Si(100)-(2×1), with one H on each dimer atom, band of the scissor of CH2 bonded to two C (mixed with the antisymmetric deformation of CH3 bonded to O; one mode per cell) at the reacting site after the step Si-H* + Si(nPr)(OMe)3 → Si-Si(nPr)(OMe)2* + MeOH, 1.2 nm² cell; rev-vdW-DF2 (remark: not checked against measurements; the product may have lower forms); out-of-plane IR intensity per cell 0.4 km/mol
a-SiO2 (4.1 OH/nm²), band of the Si-O stretch of OH bonded to Si (mixed with the motion of the slab's own bonds; bend of OH bonded to Si; the lower in wavenumber of 2 such; 3 modes per cell) at the reacting site after the step O-H* + HfCl4 → O-HfCl3* + HCl, A_cell = 1.5 nm²; GGA-PBEsol (remark: not checked against measurements; one small patch, and a learned potential made the glass; the product may have lower forms); out-of-plane IR intensity per cell 58 km/mol